alpha-quartz SiO2 [P3221], Ga on Si's site next to interstitial H, net spin 1 μB at charge -1 and 0 μB at charge -2, in a metastable form at charge -2 by r2SCAN meta-GGA (remark: it has rearranged away from the named sites; one charge is never the lowest (negative U); the pair isn't bound at some charges; such values missed their lab check) => emission width at 0 K (hole capture at charge -2) 0.61 eV
diamond cubic Si, pair made of substitutional Sb and substitutional Sn, charge +1, atom: Sn with 3 Si at 2.52 Å and 1 Sb at 2.74 Å, part of the defect by HSE06 ΔSCF on r²SCAN geometries (remark: such values missed their lab check, which had only other elements; one k-point can split like atoms by about 0.3 eV) => core-level Sn 3d binding-energy shift (relative to Sn on Si's site at charge 0) 0.58 eV
gas-phase dissociative electron attachment e⁻ + TiMeF3 → TiF3⁻ + CH3 by ωB97M-V//ωB97X-D3(BJ) (remark: not checked against measurements) => thermochemical threshold energy at 0 K 1.31 eV
gaseous FeF(CO)4⁻, singlet, anion of: tetracarbonylfluoroiron by ωB97X-D3(BJ) => Hirshfeld charge on the Fe atom -0.11 e, Hirshfeld charge on the F atom -0.39 e, least positive Hirshfeld charge on one carbonyl ligand -0.13 e, most positive Hirshfeld charge on one carbonyl ligand -0.12 e
SiGe:Bi (F-43m, N_Bi = 7.3×10²⁰ cm⁻³, 3.12% of Ge sites), neutral dopants arranged periodically in an ordered alloy, fixed undoped r2SCAN cell, without spin-orbit interaction by HSE06 on r²SCAN geometries (remark: not checked against measurements) => band velocity relative to the undoped band's (corrected for the array's band folding, at the Fermi surface) 1.04, spectral weight kept by the unfolded band (at the Fermi surface) 71 %, share of the band on Bi (at the Fermi surface) 7.8 %, share of the band on the replaced atom before doping (at the Fermi surface) 1.7 %
bare Mo(110), tricarbonyl(cycloheptatriene)molybdenum adsorbed on a full inhibitor layer of aniline (bound by aniline → C6H6N* + ½ H2; 2.6 per nm²), less one molecule per cell,, 1.54 nm² cell by transition-state theory on rev-vdW-DF2//r²SCAN+rVV10 (remark: not checked against measurements; the adsorbed molecule has taken so much charge that it has all but reacted; with estimated vibrations) => Arrhenius activation energy of molecular desorption (250 °C) 4.80 eV, log10 of the rate constant of molecular desorption in s⁻¹ (150 °C) -35.9, log10 of the rate constant of molecular desorption in s⁻¹ (250 °C) -24.9, log10 of the rate constant of molecular desorption in s⁻¹ (350 °C) -17.5
gas-phase dissociative ionization e⁻ + VMe3 → VMe2⁺ (rearranged) + CH3 + 2 e⁻ by B2GP-PLYP-D3(BJ)//ωB97X-D3(BJ) (remark: not checked against measurements) => thermochemical threshold energy at 0 K 8.64 eV
gas-phase dissociation Hacnac → CH3NHC(CH3)CHCO + CH3, parent molecule: 4-methylamino-3-penten-2-one by B2GP-PLYP-D3(BJ)//ωB97X-D3(BJ) (remark: not checked against measurements) => bond dissociation energy at 0 K 3.57 eV
layer of N adatoms on the Si-terminated (111) surface of CoSi₂, simulation cell of 1.12 nm² in the surface plane by RPBE//rev-vdW-DF2 (remark: not checked against measurements; the surface itself rearranges; may be far too high, as forms that rebuild the surface were set aside) => mean formation energy per adsorbate (13.5 per nm², against N2(g)) 0.15 eV
orthorhombic Ni₂Si [Pnma], interstitial O diffusion, along the fastest direction [010], p(O₂) = 1 bar, assuming a dilute solution and no compound formation by PBEsol + harmonic transition-state theory on rescaled r²SCAN geometries and vibrations (remark: not checked against measurements) => log10 of the permeability in atoms/(m s) (100 °C) 2.5, log10 of the permeability in atoms/(m s) (400 °C) 9.1, log10 of the permeability in atoms/(m s) (800 °C) 12.2
c-BAs, Cr interstitial, electrically neutral by r2SCAN meta-GGA => distance from Cr to B (the nearest B) 2.08 Å, stretching force constant between Cr and B (the nearest B) 3.6 eV/Å², distance from Cr to B (the 2nd to 4th nearest B) 2.10 Å, stretching force constant between Cr and B (the 2nd to 4th nearest B) 3.6 eV/Å², distance from Cr to As (the 6 nearest As) 2.49 Å, stretching force constant between Cr and As (the 6 nearest As) 6.4 eV/Å²
InGaZnO₄ (amorphous, quench rate = 270 K/ps), Ga atom (bonded to 4 O; 2.33 Å from the defect) at interstitial H (charge +1; as a hydroxyl; nearest metals Ga at 2.3 Å, Zn at 2.5 Å, Zn at 2.7 Å, In at 2.8 Å and In at 3.5 Å) by LAK on r²SCAN geometries (remark: such values missed their lab check; a learned potential made the glass; includes a lasting rearrangement of the glass) => quadrupole coupling C_Q of ⁷¹Ga 6.6 MHz
a-Ga₂O₃, O atom (bonded to 3 Ga; 2.65 Å from the defect) (the highest in coupling of 3 such) at an O vacancy holding two H (charge +2; as one H on metal and a hydroxyl; the missing O was bonded to 3 Ga; nearest metals Ga at 1.8 Å, Ga at 1.9 Å, Ga at 2.4 Å, Ga at 3.1 Å and Ga at 3.5 Å) by HSE06 on r²SCAN geometries (remark: such values missed their lab check; a learned potential made the glass) => quadrupole coupling C_Q of ¹⁷O 5.30 MHz
initially bare monoclinic ZrO2(-111), after replacing 1.5 O per nm² by 2 F each, removal of one surface atom as ZrF4(g), 1.33 nm² cell by RPBE//r²SCAN+rVV10 (remark: not checked against measurements; an upper bound) => removal energy (at the easiest site found, with any ligands taken from the surface) 4.02 eV
the reaction SiF2N(CH3)2* → SiFN(CH3)2* + F* on Si-terminated IrSi(011) (axes b < a < c) by harmonic transition-state theory on RPBE//rev-vdW-DF2 => log10 of the forward rate constant in s⁻¹ (200 °C) 4.9, log10 of the forward rate constant in s⁻¹ (300 °C) 6.2, log10 of the forward rate constant in s⁻¹ (400 °C) 7.2, log10 of the backward rate constant in s⁻¹ (300 °C, per site at unit coverages) 3.7
aqueous oxidation of the Si-H bond of Si(SiH3)(PH2)(OH)-H (a cluster model of silicon with phosphorus) by H2O2, stepwise oxidation mechanism, 3 additional explicit waters, etchant concentration 1 mol/L by PBE0-D3(BJ)/SMD//B3LYP-D4 (remark: this method missed its lab check; in ωB97M-V/SMD it lies below a neighboring minimum, so is no barrier from that side) => Gibbs energy of the first transition state relative to the separated reactants (Si-O forms and H transfer, 25 °C) 67.5 kJ/mol
SiH₂CH₃* → SiHCH₃* + H* on Ni/Si-terminated NiSi(111) by rev-vdW-DF2 (remark: not checked against measurements) => reaction energy (each species adsorbed separately) -0.46 eV
Si dangling bond (back-bonded to two Ge and one Si) near the HfO₂/SiO₂/Si₀.₇₅Ge₀.₂₅(001) interface with Si₀.₇₅Ge₀.₂₅ strained to Si, 0.6 Å into the Si0.75Ge0.25 from interface 4, the lower (001) face of Si0.75Ge0.25 against SiO2, total charge -1, reaction: Si-H + H in a bond of the channel → bare Si + H2 by HSE06 hybrid DFT (remark: one path at one site in one model; the bonds that change differ from those named; this method missed its lab check) => energy of the initial state relative to the neutral dangling bond alone, H2 in the gas and an electron at the conduction edge of Si0.75Ge0.25 -0.74 eV, energy of the transition state relative to the neutral dangling bond alone, H2 in the gas and an electron at the conduction edge of Si0.75Ge0.25 0.33 eV, energy of the final state relative to the neutral dangling bond alone, H2 in the gas and an electron at the conduction edge of Si0.75Ge0.25 -0.05 eV
amorphous HfO₂ with 6.7 OH per 100 Å² of surface, tetrakis(dimethylamido)hafnium adsorbed on a full inhibitor layer of iodoethane (bound by EtI → C2H5* + I*; 1.7 per nm²), lateral cell area: 1.19 nm² by HSE06-D3(BJ)//r²SCAN+rVV10 (remark: not checked against measurements; crowded by its periodic images; includes a rearrangement of the surface; one patch of a glass that a learned potential made) => molecular adsorption energy (negative if bound) -0.97 eV
amorphous HfO₂ on single-layer WS₂, O atom (bonded to 1 H at 0.96 Å and 3 Hf at 2.17 to 2.61 Å; 1.4 Å into the amorphous HfO2 from the interface) in a stack by r²SCAN ΔSCF on HSE06+D3(BJ) geometries (remark: atoms' shifts narrowly missed their lab check; one small model of the interface) => core-level O 1s binding-energy shift (relative to the mean line inside the amorphous HfO2) 1.22 eV
TiSi2 [Fddd], He trapped at a vacancy of Si by r²SCAN+rVV10 on rescaled r²SCAN geometries (remark: not checked against measurements) => log10 of the vacancies per host atom needed to trap half of the He (100 °C) -36.9, log10 of the vacancies per host atom needed to trap half of the He (400 °C) -20.5, log10 of the vacancies per host atom needed to trap half of the He (800 °C) -12.9
isolated neutral N–Sc atom pair, lowest potential curve found, separated-atom asymptote set to zero by scalar-relativistic PBE0 (remark: not checked against measurements) => interaction energy (0.1 Å apart) 10772.9 eV, interaction energy (0.125 Å apart) 7558.7 eV, interaction energy (0.15 Å apart) 5568.6 eV, interaction energy (0.2 Å apart) 3273.3 eV, interaction energy (0.25 Å apart) 2051.6 eV, interaction energy (0.3 Å apart) 1356.3 eV
gas-phase DI channel e⁻ + C₂H₄ → 2e⁻ + C₂H₃⁺ + H, parent molecule: ethylene by r²SCAN-D4//ωB97X-D3(BJ) => thermochemical threshold energy at 0 K 13.22 eV
the gas-phase reaction FeCpEt(CO)2 → FeCp(CO)2 + Et by r²SCAN-D4//PBE0-D3(BJ) => bond dissociation enthalpy at 298 K 161.3 kJ/mol
wurtzite ZnO [P6₃mc], Ru atom occupying a Zn lattice site, lowest-energy configuration for each charge state by r2SCAN meta-GGA (remark: not checked against measurements) => relaxation volume (charge +2, Fermi level at the valence band top) 10.6 Å³, relaxation volume (charge +2, Fermi level at the conduction band bottom) 13.9 Å³, slope of the formation energy with tensile biaxial strain in the (001) plane (charge +2, Fermi level at the valence band top) -167 meV/%, slope of the formation energy with tensile strain under uniaxial stress along [100] (charge +2, Fermi level at the valence band top) -44 meV/%
aqueous cleavage of the Al-O bond of Al(OH)2(H2O)-OSi(OH)3 (a cluster model of a silicate of Al) by NH2OH (by its O), explicit solvation by 3 further H2O, 1 mol dm⁻³ etchant, mechanism in which the metal first coordinates the new ligand by ωB97M-V/SMD//B3LYP-D4 (remark: this method missed its lab check; includes the metal's uptake of water; the metal may hold too few waters; forms with a further bridge, which can be much lower, were left out) => electronic energy of the product complex relative to the separated reactants -75.5 kJ/mol
otherwise H-terminated 4H-SiC(000-1), reaction H(g) + SiH3* → SiH2* + H2(g) (abstraction by a radical) at a surface C atom, H on an adjacent C atom, 0.98 nm² surface cell by r²SCAN+rVV10 (remark: its k-points omit Γ, so the gap may be too wide) => highest occupied level of the slab (before the step, relative to vacuum) -4.56 eV, lowest unoccupied level of the slab (before the step, relative to vacuum) -1.32 eV, highest occupied level of the slab (after the step, with any gaseous product gone, relative to vacuum) -4.59 eV, lowest unoccupied level of the slab (after the step, with any gaseous product gone, relative to vacuum) -2.54 eV
R-stacked bilayer MoSe₂ halfway between the AbA BcB and AbA CaC stackings, sites labeled bottom to top, uppercase for anions, external vertical electric field D/ε0, upward taken as positive, frozen geometry by DFT-LDA (remark: not checked against measurements) => energy relative to AbA BcB stacking at 2 V/nm 19.68 meV per unit cell
O at the Σ7 STGB (boundary plane (21-30), tilt axis [0001]) in hcp Ru, interstitial, 1.64 solute atoms/nm² by PBEsol + Landauer transport (remark: the same calculation in r2SCAN missed its lab check on pure metals' clean boundaries) => specific resistance added to the clean boundary's 0.129 fΩ m², specific resistance 0.709 fΩ m², mean electron reflection probability 50.8 %, Landauer conductance per area 0.7173 ×10¹⁵ S/m²
cubic ZrN [Fm-3m], Li in solid solution, rich limits from the elemental reference phases or the onset of spontaneous vacancy formation, neglecting secondary compound phases by r2SCAN meta-GGA (remark: not checked against measurements) => equilibrium activation energy of diffusion as an interstitial, from its most stable site (Zr-rich) 4.90 eV, equilibrium activation energy of diffusion as an interstitial, from its most stable site (N-rich) 7.12 eV
Si-substituted wurtzite Al₀.₇₅Sc₀.₂₅N (cation-site fraction 6.25%) with compensating cation vacancies (cation-site fraction 2.08%), (0001) thin film under 0% biaxial strain, one quasirandom Al₃₂Sc₁₂Si₃N₄₈ supercell by DFT-LDA (remark: not checked against measurements) => static permittivity perpendicular to c (at fixed strain) 9.62, static permittivity along c (at fixed strain) 12.93
the Ir adatom on fcc Ir(100), in a larger cell of 175 sites, ideal cut by DFT (PBEsol) (remark: not checked against measurements) => formation energy (against the bulk) 0.96 eV